Calculated properties

- cubic SrTiO₃(110)/tetragonal CuInS₂(110) heterojunction: r2SCAN+rVV10 with HSE06 band edges valence band discontinuity ΔE_v (positive if higher in SrTiO₃) -2.25 eV, conduction band discontinuity ΔE_c (positive if higher in SrTiO₃) -0.10 eV
- tetragonal Si₃Ge(112) [diamond structure (110)]/cubic PrN(100) heterojunction: r2SCAN+rVV10 with HSE06 band edges (remark: 4f levels left out) valence band discontinuity ΔE_v (positive if higher in Si₃Ge) 0.51 eV, conduction band discontinuity ΔE_c (positive if higher in Si₃Ge) 0.92 eV
- rhombohedral Y₆WO₁₂(011̄2)/tetragonal ScVO₄(110) heterojunction: r2SCAN+rVV10 with HSE06 band edges valence band discontinuity ΔE_v (positive if higher in Y₆WO₁₂) 1.24 eV, conduction band discontinuity ΔE_c (positive if higher in Y₆WO₁₂) 1.52 eV
- trigonal La₂O₃(0001)/hexagonal SrAgP(0001) heterojunction: r2SCAN+rVV10 with HSE06 band edges valence band discontinuity ΔE_v (positive if higher in La₂O₃) -4.45 eV, conduction band discontinuity ΔE_c (positive if higher in La₂O₃) -0.12 eV
- P63mc GaN(11-20) on P21 HfZrO4(10-2) [ferroelectric hafnia (210)]: r2SCAN+rVV10 with HSE06 band edges valence band discontinuity ΔE_v (positive if higher in GaN) 1.75 eV, conduction band discontinuity ΔE_c (positive if higher in GaN) -0.77 eV
- cubic Ge(100)/cubic TbNiSb(100) heterojunction: r2SCAN+rVV10 with HSE06 band edges (remark: 4f levels left out) valence band discontinuity ΔE_v (positive if higher in Ge) 0.17 eV, conduction band discontinuity ΔE_c (positive if higher in Ge) 0.40 eV
- I-42d AgGaS2(101) on Fd-3m MgAl2O4(100): r2SCAN+rVV10 with HSE06 band edges valence band discontinuity ΔE_v (positive if higher in AgGaS₂) 2.69 eV, conduction band discontinuity ΔE_c (positive if higher in AgGaS₂) -2.31 eV
- F-43m InP(110) on I-42d CdGeAs2(110): r2SCAN+rVV10 with HSE06 band edges (remark: not checked against measurements) valence band discontinuity ΔE_v (positive if higher in InP) -0.48 eV, conduction band discontinuity ΔE_c (positive if higher in InP) 0.45 eV
- tetragonal CdSnAs₂(110)/cubic BaS(100) heterojunction: r2SCAN+rVV10 with HSE06 band edges valence band discontinuity ΔE_v (positive if higher in CdSnAs₂) 1.58 eV, conduction band discontinuity ΔE_c (positive if higher in CdSnAs₂) -1.30 eV
- cubic SrTiO₃(100)/rock-salt MgO(100) heterojunction: r2SCAN+rVV10 with HSE06 band edges valence band discontinuity ΔE_v (positive if higher in SrTiO₃) -0.43 eV, conduction band discontinuity ΔE_c (positive if higher in SrTiO₃) -3.78 eV; vs experiment: the interface of MgO with SrTiO3: valence band offset 0 eV (in size)
- rhombohedral CsGeI₃(112̄0)/orthorhombic MoO₃(100) heterojunction: r2SCAN+rVV10 with HSE06 band edges valence band discontinuity ΔE_v (positive if higher in CsGeI₃) 3.41 eV, conduction band discontinuity ΔE_c (positive if higher in CsGeI₃) 1.28 eV
- ε-ZnO₂H₂(010)/trigonal HfS₂(0001) heterojunction: r2SCAN+rVV10 with HSE06 band edges valence band discontinuity ΔE_v (positive if higher in ZnO₂H₂) -0.59 eV, conduction band discontinuity ΔE_c (positive if higher in ZnO₂H₂) 2.48 eV
- tetragonal Bi₂O₂Se(101)/orthorhombic BaH₂(100) heterojunction: r2SCAN+rVV10 with HSE06 band edges valence band discontinuity ΔE_v (positive if higher in Bi₂O₂Se) 0.57 eV
- cubic AlAs(110)/cubic CuBr(110) heterojunction: r2SCAN+rVV10 (remark: not checked against measurements) valence band discontinuity ΔE_v (positive if higher in AlAs) -0.29 eV, conduction band discontinuity ΔE_c (positive if higher in AlAs) 0.52 eV
- cubic CdTe(110)/tetragonal CuInS₂(110) heterojunction: r2SCAN+rVV10 with HSE06 band edges valence band discontinuity ΔE_v (positive if higher in CdTe) -0.09 eV, conduction band discontinuity ΔE_c (positive if higher in CdTe) 0.01 eV
- cubic GaAs(110)/cubic GaP(110) heterojunction: HSE06 valence band discontinuity ΔE_v (positive if higher in GaAs) 0.58 eV
- cubic GaAs(110)/triclinic Te₃SeO₈(001) heterojunction: r2SCAN+rVV10 with HSE06 band edges valence band discontinuity ΔE_v (positive if higher in GaAs) 2.02 eV, conduction band discontinuity ΔE_c (positive if higher in GaAs) -0.60 eV
- rhombohedral CuInO₂(011̄2)/rhombohedral ZnPdF₆(123̄2) heterojunction: r2SCAN+rVV10 with HSE06 band edges valence band discontinuity ΔE_v (positive if higher in CuInO₂) 2.36 eV, conduction band discontinuity ΔE_c (positive if higher in CuInO₂) 0.14 eV
- cubic CeO₂(110)/cubic Mg₂Sn(110) heterojunction: r2SCAN+rVV10 with HSE06 band edges valence band discontinuity ΔE_v (positive if higher in CeO₂) -2.90 eV, conduction band discontinuity ΔE_c (positive if higher in CeO₂) 0.54 eV
- F-43m BeSe(110) on P-3m1 ZrSe2(0001): r2SCAN+rVV10 with HSE06 band edges valence band discontinuity ΔE_v (positive if higher in BeSe) -0.56 eV, conduction band discontinuity ΔE_c (positive if higher in BeSe) 1.93 eV
- P3121 Se(10-10) on C2/c SrSiO3(11-1): r2SCAN+rVV10 with HSE06 band edges valence band discontinuity ΔE_v (positive if higher in Se) 2.42 eV, conduction band discontinuity ΔE_c (positive if higher in Se) -2.46 eV
- orthorhombic Y₃GaO₆(110)/eulytite-type Bi₄Ge₃O₁₂(110) heterojunction: r2SCAN+rVV10 with HSE06 band edges valence band discontinuity ΔE_v (positive if higher in Y₃GaO₆) -0.21 eV
- hexagonal AlN(112̄0)/4H SiC(112̄0) heterojunction: HSE06 (remark: this method missed its lab check) valence band discontinuity ΔE_v (positive if higher in AlN) -1.93 eV, conduction band discontinuity ΔE_c (positive if higher in AlN) 0.57 eV
- cubic Ba₂MgWO₆(100)/rhombohedral CuGaO₂(011̄2) heterojunction: r2SCAN+rVV10 with HSE06 band edges valence band discontinuity ΔE_v (positive if higher in Ba₂MgWO₆) -2.21 eV, conduction band discontinuity ΔE_c (positive if higher in Ba₂MgWO₆) -0.36 eV